Compound, Space group, Method, Remark, Result
HfMg2, Fd-3m, r²SCAN+rVV10, doubtful: it includes the strain energy of another functional's geometry, formation energy 0.25 eV per atom
GaNbS4, P2/m, PET-OMAD-S+D3(BJ) (machine-learned potential), without LO-TO splitting, highest zone-center phonon frequency 355 cm⁻¹